With PET-OMat-S (machine-learned potential), we obtain for In4Se3S (Pm-3m) (+3% uniaxial strain along [111]) (remark: without LO-TO splitting) a maximum zone-center phonon frequency (no LO-TO splitting) of 126 cm-1. Calculations on polar orthorhombic zirconium dioxide (+1% (001) biaxial strain) with r²SCAN yield a hole effective mass mh* harmonically averaged over directions of 1.925 m_e, a strain energy per atom of 2.674 meV atom⁻¹ and a direction-averaged in-plane stress σip (positive for tension) of 4.075 GPa. With GGA-PBEsol, we obtain for YAl₃Ga₂N₆ (#156) (-3.6% (0001) biaxial strain, out-of-plane dimension fixed) (remark: doubtful: the gap is so narrow that the bands may be crossed or inverted) a calculated energy band gap of 0.03 eV. With HSE, we obtain for TaNbO₅ (#63) a calculated minimum vertical band gap of 2.679 eV.